Calculated properties

low quartz (silica), point defect Sc_Si, charge 0, spin 1/2, about C1 symmetry, nucleus: Si with 4 O at 1.59 to 1.67 Å, 1.67 Å from the atom with the most spin by r2SCAN on HSE06 geometries (remark: HSE06, which gave the structure, may spread the hole too far; the isotropic part lacks core polarization) => A_iso(²⁹Si) 31.2 MHz, ²⁹Si anisotropic hyperfine parameter b (with A∥ = a + 2b) -0.67 MHz